Simulation summary

Crystal, Space group, Theory, Result, experiment
Pt₄RuLa₇, #8, r2SCAN, plasma frequency ωp 2.35 eV; square root of the mean-square Fermi velocity 2.95 ×10⁵ m/s; figure of merit ρ0λ 28.0 ×10⁻¹⁶ Ω m²; smallest intraband plasma frequency 2.16 eV; maximum Drude plasma frequency 2.61 eV; best-axis ρλ 23.2 ×10⁻¹⁶ Ω m², -
SnHfS₃, #62, r2SCAN+rVV10, shear modulus G 21.3 GPa; tensile modulus 52.6 GPa; negative ratio of transverse to axial strain 0.23; density 5.52 g/cm3; incompressibility K 30.1 GPa; A^U 1.5, "density = 5.578 g/cm³ (orthorhombic, calculated from X-ray cell)"
Sn₄RhNiSr₂, #38, r2SCAN, position of the reflectivity dip 590 nm; reflectivity at the bottom of the spectral dip 40 %, -
Ga₈Pd₃Mg₃, #71, r2SCAN, Pd 4d partial density of states at the Fermi level per eV per Pd atom 0.16; Ga 4s partial density of states at the Fermi level per eV per Ga atom 0.052; Ga 4p partial density of states at the Fermi level per eV per Ga atom 0.33, -
InPt₂Ce, #194, r2SCAN, magnetic polarization J 0.12 T; P(EF) 54 %, -
ScRuAl2, P21/m, r2SCAN, plasma frequency ωp 3.52 eV; square root of the mean-square Fermi velocity 4.36 ×10⁵ m/s; figure of merit ρ0λ 18.3 ×10⁻¹⁶ Ω m²; smallest intraband plasma frequency 3.11 eV; maximum Drude plasma frequency 4.03 eV; best-axis ρλ 13.1 ×10⁻¹⁶ Ω m², -
Pd3AgZn, C2/m, r2SCAN, volume-normalized absorption cross section of a small nanosphere in water (400–700 nm) 21 μm²/μm³; volume-normalized absorption cross section of a small nanosphere in water (700–1350 nm) 5.4 μm²/μm³, -
ordered In₁.₅Al₀.₅F₃, #69, r2SCAN, VB1–VB2 splitting 0.24 eV, -
Mn8Co, I4/mmm, r2SCAN, shortest Mn–Co bond length 2.57 Å; distance between nearest manganese atoms 2.61 Å, -
GeAsTe₃, #11, r2SCAN+rVV10, (ρλ)_max (worst transport axis) 69.8 ×10⁻¹⁶ Ω m², -
GaIn₂MnO₆, #1, r2SCAN+U shifted to the HSE06 gap, "n(589 nm) at 64° from the b axis 2.05; refractive index at 589 nm at 6° to the c axis 2.18; n (λ = 589 nm, E at 23° to a) 2.23", -
Ba3SrIn4, P4/mmm, r2SCAN, plasma frequency ωp 0.87 eV; square root of the mean-square Fermi velocity 3.15 ×10⁵ m/s; figure of merit ρ0λ 232 ×10⁻¹⁶ Ω m²; smallest intraband plasma frequency 0.80 eV; maximum Drude plasma frequency 0.91 eV; best-axis ρλ 212 ×10⁻¹⁶ Ω m², -